At the RPBE on rescaled rev-vdW-DF2 geometries level, Cu in place of one Si atom in the top plane of the Si-terminated Mo3Si(110) surface (remark: the same calculation in rev-vdW-DF2 missed its lab check on pure metals) shows a substitution energy E_sub (Cu on the Si site, elemental solid reference states) of 1.68 eV and an energy of the impurity at this site relative to the same kind of site 3.2 Å deep (negative means more stable here) of 0.26 eV.

At the BEEF-vdW on rescaled rev-vdW-DF2 geometries level, a single Hf-for-Al substitution in the terminating Al plane of RuAl(100) (remark: the same calculation in rev-vdW-DF2 missed its lab check on pure metals) shows a substitution energy E_sub (Hf on the Al site, elemental solid reference states) of -0.05 eV and an energy of the impurity at this site relative to the same kind of site 5.8 Å deep (negative means more stable here) of 0.33 eV.

At the PBEsol on r²SCAN geometries level, Ru substituting for Ti in amorphous Ti47N33O20 (mean over sites) (remark: not checked against measurements; a learned potential made the glass) shows a substitution energy relative to bulk Ru and bulk Ti of 3.28 eV.

According to rev-vdW-DF2, Si_Cu in Cu(100) (site depth 5.4 Å) (remark: this method missed its lab check on pure metals) has a substitution energy E_sub (Si on the Cu site, elemental solid reference states) of -0.27 eV.

At the RPBE on rescaled rev-vdW-DF2 geometries level, the Al/Ir-terminated (110) face of IrAl with one antimony atom substituted at a top-layer aluminum site (remark: the same calculation in rev-vdW-DF2 missed its lab check on pure metals) shows a formation energy of substitutional Sb at the Al site relative to SbH3(g) − 3/2 H2(g) and Al(s) of -0.74 eV and an energy of the impurity at this site relative to the same kind of site 4.4 Å deep (negative means more stable here) of -3.45 eV.

At the BEEF-vdW on rescaled rev-vdW-DF2 geometries level, Br_Rh in Rh(111) (site depth 4.3 Å) (remark: the same calculation in rev-vdW-DF2 missed its lab check on pure metals) shows an E_sub (Br from HBr(g) − ½H2(g), Rh to Rh(s)) of 3.22 eV.

At the r²SCAN+rVV10 on rescaled rev-vdW-DF2 geometries level, Ta in place of one Ni atom 4.4 Å below the Ni-terminated δ-Ni2Si(100) surface (axes b < a < c) (remark: the same calculation in rev-vdW-DF2 missed its lab check on pure metals; the clean slab may be magnetic; run without spin, though it may be magnetic) shows a formation energy of substitutional Ta on the Ni site, referenced to solid Ta and ferromagnetic solid Ni of 1.16 eV.

At the RPBE on rescaled rev-vdW-DF2 geometries level, Mn in place of one Mo atom in the top plane of the stepped Mo(321) surface (remark: the same calculation in rev-vdW-DF2 missed its lab check on pure metals) shows an energy of substituting a free manganese atom for molybdenum, with the removed atom going to solid molybdenum of -3.43 eV.

According to BEEF-vdW on rescaled rev-vdW-DF2 geometries, one nitrogen atom incorporated in MnP-type RhSi at the silicon lattice site 4.2 Å below the (011) surface terminated by silicon (axes b < a < c, N relaxes off the site) (remark: the same calculation in rev-vdW-DF2 missed its lab check on pure metals) has a formation energy of substitutional N at the Si site relative to NH3(g) − 3/2 H2(g) and Si(s) of 4.54 eV.

According to RPBE on rescaled rev-vdW-DF2 geometries, Si_Pt in Pt(111) (site depth 4.6 Å) (remark: the same calculation in rev-vdW-DF2 missed its lab check on pure metals) has a substitution energy E_sub (Si on the Pt site, elemental solid reference states) of -1.34 eV.

At the r²SCAN+rVV10 on rescaled rev-vdW-DF2 geometries level, substitutional Ti at the Ta site 1.2 Å below the Si-terminated TaSi2(10-12) surface (remark: the same calculation in rev-vdW-DF2 missed its lab check on pure metals) shows a substitution energy E_sub (Ti on the Ta site, elemental solid reference states) of -0.36 eV and an energy of the impurity at this site relative to the same kind of site 4.2 Å deep (negative means more stable here) of -0.19 eV.

At the BEEF-vdW on rescaled rev-vdW-DF2 geometries level, O_Mo in MoSi2(110) (tetragonal, Mo/Si termination, site depth 2.3 Å) (O relaxes off the site) (remark: the same calculation in rev-vdW-DF2 missed its lab check on pure metals) shows a formation energy of substitutional O on the Mo site relative to H2O(g) − H2(g) and Mo(s) of 3.84 eV and an energy of the impurity at this site relative to the same kind of site 4.6 Å deep (negative means more stable here) of -0.32 eV.

At the rev-vdW-DF2 level, N_Si in PtSi(011) (Si termination, depth 3.1 Å) (axes b < a < c, N relaxes off the site) (remark: this method missed its lab check on pure metals; a host atom moved far off its site; metastable, as the impurity lies lower away from the site) shows a formation energy of substitutional N at the Si site relative to NH3(g) − 3/2 H2(g) and Si(s) of 3.43 eV.

According to rev-vdW-DF2, substitutional Nb at the Co site 3.8 Å below the Si-terminated CoSi2(111) surface (Nb relaxes off the site) (remark: this method missed its lab check on pure metals; the thin clean slab is slightly more stable with its upper planes slid) has a formation energy of substitutional Nb on the Co site, referenced to solid Nb and ferromagnetic solid Co of 2.09 eV.

At the RPBE on rescaled rev-vdW-DF2 geometries level, substitutional Al at the Si site 0.6 Å below the Co/Si-terminated CoSi(100) surface (remark: the same calculation in rev-vdW-DF2 missed its lab check on pure metals; the clean slab may be magnetic) shows a substitution energy E_sub (Al on the Si site, elemental solid reference states) of 0.09 eV.

At the RPBE on rescaled rev-vdW-DF2 geometries level, W_Al in Al3Ta(110) (Al termination, depth 1.1 Å) (remark: the same calculation in rev-vdW-DF2 missed its lab check on pure metals) shows a substitution energy E_sub (W on the Al site, elemental solid reference states) of 1.29 eV and an energy of the impurity at this site relative to the same kind of site 4.0 Å deep (negative means more stable here) of -0.25 eV.

According to RPBE on rescaled rev-vdW-DF2 geometries, Sb in place of one W atom 3.1 Å below the Si-terminated tetragonal WSi2(112) surface (remark: the same calculation in rev-vdW-DF2 missed its lab check on pure metals; metastable, as a structure with a displaced host atom lies over 1 eV lower) has a formation energy of substitutional Sb at the W site relative to SbH3(g) − 3/2 H2(g) and W(s) of 3.13 eV and an energy of the impurity at this site relative to the same kind of site 5.1 Å deep (negative means more stable here) of -0.98 eV.

At the rev-vdW-DF2 level, F in place of one Ta atom 3.7 Å below the N-terminated ε-TaN(10-11) surface (F relaxes off the site) (remark: this method missed its lab check on pure metals; metastable, as a structure with a displaced host atom lies lower) shows an E_sub (F from HF(g) − ½H2(g), Ta to Ta(s)) of 3.78 eV.

At the r²SCAN+rVV10 on rescaled rev-vdW-DF2 geometries level, the Hf_Ni defect 0.5 Å beneath the Ni/Si-terminated (111) surface of NiSi (axes b < a < c) (remark: the same calculation in rev-vdW-DF2 missed its lab check on pure metals; metastable, as a structure with a displaced host atom lies lower) shows a formation energy of substitutional Hf on the Ni site, referenced to solid Hf and ferromagnetic solid Ni of 0.13 eV.

At the BEEF-vdW on rescaled rev-vdW-DF2 geometries level, one Zn atom in Ru(0001) (substitutional site, top surface layer) (remark: the same calculation in rev-vdW-DF2 missed its lab check on pure metals) shows a substitution energy E_sub (Zn on the Ru site, elemental solid reference states) of -0.85 eV and an energy of the impurity at this site relative to the same kind of site 4.2 Å deep (negative means more stable here) of -1.26 eV.

At the BEEF-vdW on rescaled rev-vdW-DF2 geometries level, one Pt atom in Ir(111) (substitutional site, top surface layer) (remark: the same calculation in rev-vdW-DF2 missed its lab check on pure metals) shows a substitution energy E_sub (Pt on the Ir site, elemental solid reference states) of -0.33 eV and an energy of the impurity at this site relative to the same kind of site 4.4 Å deep (negative means more stable here) of -0.57 eV.

According to rev-vdW-DF2, Cl_Pd in Pd(111) (site depth 4.5 Å) (remark: this method missed its lab check on pure metals) has an E_sub (Cl from HCl(g) − ½H2(g), Pd to Pd(s)) of 2.04 eV.

According to rev-vdW-DF2, Cl in place of one Al atom 5.5 Å below the Al-terminated γ-TiAl(110) surface (indices of the four-atom cell) (remark: this method missed its lab check on pure metals) has an E_sub (Cl from HCl(g) − ½H2(g), Al to Al(s)) of 2.18 eV.

According to rev-vdW-DF2, substitutional Zn at the Ir site 0.6 Å below the Si-terminated IrSi(011) surface (axes b < a < c) (remark: this method missed its lab check on pure metals) has a substitution energy E_sub (Zn on the Ir site, elemental solid reference states) of 0.62 eV.